Simulation summary

transition-state theory on optB88-vdW//r2SCAN+rVV10 gives the reaction RuCp2 → Ru(C5H5)* + C5H5* (RuCp2 = bis(cyclopentadienyl)ruthenium) on m-HfO₂(1̄11) with surface hydroxyls present as bridging OH (2.3 nm⁻²) and terminal OH (2.3 nm⁻²) (at a gas pressure of 10 Pa, in a 1.31 nm² simulation cell) (remark: r2SCAN+rVV10 missed its lab check on sticking probabilities; the adsorbed and transition states count from slightly different forms of the surface; with estimated vibrations) a log10 of the rate constant from the adsorbed state in s⁻¹ at 250 °C of -5.4.